First-principles data

Task: estimate the derived from the RPA on formation and cohesion (on r2SCAN's orbitals) result for Ba6Ca7H26 (C2/m).
Answer: ΔEf per H atom (RPA) -0.816 eV